Sn2GeSiO8 [P3] by DFT-PBEsol → enthalpy of formation -1.79 eV per atom
WMoO<sub>6</sub> [Cmm2], initial structure: Cmm2, variant 1 by DFT-PBEsol → enthalpy of formation -2.11 eV per atom
BN [Fmm2] by DFT-PBE (remark: doubtful: it includes the strain energy of another functional's geometry) → enthalpy of formation -1.27 eV per atom [lab value: BN (hexagonal, P63/mmc): formation enthalpy = -254.4 kJ/mol (298 K)]
SiGe [I-4m2] by PBE+SOC → enthalpy of formation 0.32 eV per atom
Fe<sub>6</sub>GaAs [P-6m2], ferromagnetic by DFT-PBEsol (remark: doubtful: it includes the strain energy of another functional's geometry) → enthalpy of formation -0.08 eV per atom
Al<sub>3</sub>B<sub>5</sub>N<sub>8</sub> [Cm] by PET-MAD-S 1.6 (machine-learned potential) → enthalpy of formation -1.06 eV per atom
Ba<sub>2</sub>AlTaO<sub>6</sub> [P4/mmm] by DFT-PBEsol → enthalpy of formation -3.07 eV per atom
SnGe4S3Te2 [R3m] by rev-vdW-DF2 → enthalpy of formation -0.27 eV per atom
BaCO<sub>3</sub> [P6<sub>3</sub>/mmc] by DFT-PBE → enthalpy of formation -2.16 eV per atom [lab value: BaCO3 (witherite, Pnma): formation enthalpy = -1213 kJ/mol]
Sc2AgTiN4 [P-6m2] by vdW-DF-C09 (remark: doubtful: it includes the strain energy of another functional's geometry) → enthalpy of formation -1.41 eV per atom
CdPd6Au [P4/mmm] by DFT-PBEsol → enthalpy of formation -0.15 eV per atom
ScYN2 [P3m1] by PET-MAD-S 1.6 (machine-learned potential) → enthalpy of formation -1.92 eV per atom